Simulation summary

Within r2SCAN+rVV10, substitutional Sr on the Al site at the 180° domain wall lying in the (10-10) plane of wurtzite AlN (the zigzag inversion boundary IDB*, charge -1, one defect per 93 Å² of wall, wall moving held flat) (remark: not checked against measurements; uncorrected for its images' field, which can attract the wall) is found to have a domain-wall step barrier through the defect, easier direction of 3.518 eV, an activation energy of the single wall step that crosses the defect, taken in the harder direction of 3.795 eV, a maximum cumulative energy rise as the domain wall passes the defect, easier direction of 3.743 eV and an overall migration barrier of the domain wall past the defect in the harder direction of 3.838 eV. Within PBEsol on r2SCAN+rVV10 geometries, a perovskite SrTiO3 supercell of 4 formula units with 1 Ti replaced by In and another 1 by Ta (lowest arrangement found, stress-free, space group P1, pseudocubic axes a ≤ b ≤ c) (remark: this method missed its lab check) is found to have an ε∞ along a of 5.14, an ion-clamped dielectric constant along b of 5.15 and a high-frequency dielectric constant along c of 5.19. Substitutional Sb on the In site (Sb(In)) in indium gallium zinc oxide in R3m (ordered model, charge +2, no free-carrier scattering, 1e20 defects/cm³, 300 K, relaxation-time approximation) was studied in HSE06 (partly with r2SCAN force constants) + T-matrix and Boltzmann transport (remark: the same calculation in r2SCAN missed its lab check on dopants that give free carriers; the defect's scattering is probably a little low; the real, disordered material conducts heat much less well), where its upper cutoff frequency for 50% of the cumulative phonon thermal conductivity equals 1.7 THz and its phonon mean free path at 50% cumulative thermal conductivity equals 200 nm. the reaction Rh(CH2CHCH2)(CO)2* + O* → Rh(CH2CHCH2)(CO)* + CO2* on the Rh(111) surface was studied in harmonic transition-state theory on rev-vdW-DF2 (remark: this method missed its lab check on barriers; the path may rise further; only an estimate, as no saddle converged), where its log10 k_fwd (s⁻¹ per site, unit coverages) at 200 °C equals -4.8, its log10 k_fwd (s⁻¹ per site, unit coverages) at 300 °C equals -1.7, its log10 k_fwd (s⁻¹ per site, unit coverages) at 400 °C equals 0.5 and its log10 of the reverse rate constant in s⁻¹ at 300 °C, per site at unit coverages equals 3.3. Tricarbonyl(cycloheptatriene)molybdenum adsorbed on a full inhibitor layer of acetic acid (bound by AcOH + NH2* → C2H3O2* + NH3; 4.3 per nm²) on amorphous Si3N4 surface with 4.3 NH2 nm⁻² and 4.3 NH nm⁻² (1.16 nm² cell) was studied in transition-state theory on ωB97M-V//r2SCAN+rVV10 (remark: not checked against measurements; one patch of a glass that a learned potential made; the slab has a lower form; with estimated vibrations), where its Arrhenius activation energy Ea,des for desorption of the intact molecule, T = 250 °C equals 0.85 eV, its log10 of the first-order rate constant for molecular desorption in s⁻¹ at 150 °C equals 7.8, its log10 of the first-order rate constant for molecular desorption in s⁻¹ at 250 °C equals 9.8 and its log10 of the first-order rate constant for molecular desorption in s⁻¹ at 350 °C equals 11.1. Within transition-state theory with Eckart tunneling on r2SCAN-D4//ωB97X-D3(BJ), the gas-phase ligand exchange SiCl4 + SiH2Cl2 → SiHCl3 + SiHCl3 (remark: not checked against measurements) is found to have a log₁₀ of the second-order rate constant (cm³ molecule⁻¹ s⁻¹) in the infinite-pressure limit at 100 °C of -38.9, a log₁₀ of the second-order rate constant (cm³ molecule⁻¹ s⁻¹) in the infinite-pressure limit at 200 °C of -33.8, a log₁₀ of the second-order rate constant (cm³ molecule⁻¹ s⁻¹) in the infinite-pressure limit at 300 °C of -30.5 and a log₁₀ of the second-order rate constant (cm³ molecule⁻¹ s⁻¹) in the infinite-pressure limit at 400 °C of -28.1. The reaction O-H* + MoOCl4 → O-MoOCl3* + HCl at a full inhibitor layer of butylphosphonic acid (bound by BuPO3H2 + OH* → PC4H10O3* + H2O; 3.4 per nm²) on amorphous SiO2 with 4.1 OH/nm² (1.45 nm² cell) was studied in HSE06-D3(BJ)//r2SCAN+rVV10 (remark: not checked against measurements; from a constrained structure, not a true saddle; one patch of a glass that a learned potential made; the slab has a lower form; the true top may be higher), where its ETS relative to the separated reactants equals 2.32 eV, its activation barrier relative to the adsorbed state equals 3.28 eV and its change in transition-state energy due to the inhibitor (inhibited − uninhibited, most favorable site on each) equals 2.73 eV. polar o-phase (Pca21) HfO2 containing uncompensated O vacancies at a site concentration of 3.12% (clamped to the polar phase's (001) plane at 0% biaxial strain, in its own lowest orientation, Hf32O62 cell) was studied in r²SCAN (remark: not checked against measurements), where its energy above the polar Pca2_1 film equals 0.0 meV per formula unit.